Simulation summary

Ge1 O6 Si1 Zr1 (P312, #149)
functional: HSE06
calculated least direct gap: 5.49 eV

Ag1 Cu1 S2 Sb2 Te2 (Pm, #6)
functional: HSE06
calculated least direct gap: 1.31 eV
calculated band gap with spin-orbit coupling: 1.05 eV